Simulation summary

PBEsol on rescaled r²SCAN geometries (VASP) run on C (Fd-3m), S on C's site at the intrinsic stacking fault on (111), charge 0 (remark: not checked against measurements; a lower structure may be missing) finished: E_seg at the site nearest the fault plane, negative for binding = -0.473 eV
r²SCAN + Landauer transport run on Ni at the Σ11 (113)[1-10] symmetric tilt grain boundary in fcc Rh, substituting for Rh, 2.78 solute atoms per nm² (remark: this method missed its lab check on pure metals' clean boundaries; what a magnetic solute adds depends strongly on the functional; the functionals differ on the solute's moment; may not be converged) finished: solute-induced increase in specific grain boundary resistance = 0.049 fΩ m², specific resistance = 0.243 fΩ m², R̄ = 36.5 %, Landauer conductance per unit cross-sectional area = 1.499 ×10¹⁵ S/m²
HSE06 ΔSCF run on model 2 of the polar SiO2/4H-SiC interfaces, Si atom (bonded to 3 C at 1.98 to 2.00 Å; 0.0 Å from the defect's centre; 0.5 Å into the 4H-SiC from the interface at the Si face (0001) of 4H-SiC) at a Si dangling bond (backed by three C) (charge -1; 0.5 Å into the 4H-SiC from the interface at the Si face (0001) of 4H-SiC) in a stack (remark: atoms' shifts narrowly missed their lab check; one small model of the interface; the frozen core made Si's shifts 12% too large in test molecules) finished: ΔEB(Si 2p) relative to the same atom in the defect-free system = -2.02 eV
LAK run on La on Hf's site in a stack of monoclinic HfO2(010) between TiN(001) electrodes, 10.6 Å from the electrode's outer plane at interface 1, in the monoclinic HfO2, at a site bonded to 7 O, 9.4×10¹³ per cm² (remark: one site in one model; not checked against measurements) finished: formation energy at the electrode Fermi level, referenced to dhcp La and hcp Hf = 1.08 eV
one-shot HSE06 on r²SCAN+rVV10 orbitals and geometries run on unsupported AlN(110) film (NaCl structure, Fm-3m, 10 cation layers), adsorbate-free (remark: not checked against measurements; the k-mesh can miss a band edge) finished: depth of the bulk conduction band minimum below the mean vacuum level of the two faces = 0.08 eV
RPBE run on WSi2 (I4/mmm), substitutional C on the Si site (remark: not checked against measurements) finished: formation energy above that of the most favorable C site, at the W-rich extreme where the formation energy of a native defect falls to zero = 0.00 eV, formation energy above that of the most favorable C site, at the Si-rich extreme where the formation energy of a native defect falls to zero = 1.69 eV, ΔEf relative to the most stable C site (midpoint chemical potentials) = 0.00 eV
PBEsol run on HfZrO4 (Pc), Ag interstitial, chemically ordered alloy, most stable configuration on the diffusion path (remark: a rival form or path lies close; not checked against measurements) finished: relaxation volume in charge state +2 with the Fermi level at the valence band maximum = 16.6 Å^3, charge-state +2 relaxation volume, Fermi level pinned to the conduction band edge = 21.1 Å^3
harmonic transition-state theory on RPBE//rev-vdW-DF2 run on the reaction SiI2CH3* → CH3* + SiI2* on Si-terminated NbSi2(10-12) (remark: the surface itself rearranges) finished: log10 kb (s⁻¹ per site, unit coverages) at 300 °C = 3.0
HSE06 on r²SCAN geometries (VASP) run on GaAs (F-43m), Ca on Ga's site at the antiphase boundary on (110), after a lateral shift from the ideal structure, charge state -1 (remark: not checked against measurements; the reference site may not be converged) finished: E_seg at the site nearest the fault plane, negative for binding = 0.920 eV, segregation energy at the lowest-energy site near the fault (negative = bound) = -0.235 eV
PBE0-D3(BJ)//ωB97X-D3(BJ) run on gaseous MnI(CO), name: carbonyliodomanganese (remark: not checked against measurements) finished: vertical ionization energy = 7.56 eV, adiabatic ionization energy = 7.16 eV, electron affinity E(optimized neutral) − E(optimized anion) = 1.37 eV
r²SCAN with semicore states run on a-InGaZnO4 cooled at a rate of 3 × 10¹² K/s, Ga atom (bonded to 5 O at 1.86 to 2.04 Å), defect-free, melt-quenched sample 7 (remark: such values missed their lab check; a learned potential made the glass) finished: ⁷¹Ga quadrupole coupling C_Q (eQV_zz/h) = -14.1 MHz
r²SCAN+rVV10 on rev-vdW-DF2 geometries run on pristine Ru(0001), ordered monolayer of the alcohol C12H26O (R-OH → RO* + ½ H2, R = dodecyl) (remark: not checked against measurements; a small difference, which magnifies errors) finished: differential reaction energy per molecule from 3.97 to 4.54 molecules/nm² (negative = favorable) = -1.9 eV, differential reaction energy per molecule from 4.54 to 5.29 molecules/nm² (negative = favorable) = -0.8 eV
HSE06 run on hexagonal GaN, N self-interstitial neighboring the N self-interstitial, charge +1, spin 1/2, about C1 symmetry, nucleus: Ga with 4 N at 1.85 to 2.01 Å and 2 Ga at 2.72 to 2.73 Å, 1.85 Å from the atom with the most spin finished: net spin within the atom's Voronoi cell = 0.007 electrons, atomic s spin population ρs (PAW sphere) = 0.002 electrons, d-orbital spin population in the atom's PAW sphere = 0.006 electrons
HSE06 run on diamond cubic Si, H interstitial neighboring a lattice vacancy, lowest-energy structure taken separately for each charge (remark: the spin is unsure; a charge isn't stable at this strain) finished: E_f(ε) − E_f(0) for charge state q = -1 with EF at the VBM, biaxial strain ε = -2% in the (001) plane, most favorable orientation = -332 meV
B2GP-PLYP-D3(BJ)//ωB97X-D3(BJ) run on gaseous ZnEt(NHMe), name: ethyl(methylamido)zinc (remark: not checked against measurements; the ion is at best metastable) finished: electron affinity E(optimized neutral) − E(optimized anion) = -0.40 eV, VDE (anion) = 0.36 eV
LAK + Boltzmann transport with a constant relaxation time run on SrPd2Bi2 (P2_1/m), r2SCAN-relaxed structure, b < a < c (remark: the same calculation in r2SCAN missed its lab check on Hall coefficients for a constant mean free path; without dispersion, so weakly bound layers or chains may lie too far apart; a component's sign depends on the scattering that is assumed; so anisotropic that a polycrystal's value can lie far from the mean) finished: ordinary ⟨RH⟩ (295 K, B → 0, orientation average) = 3.71 ×10⁻¹⁰ m³/C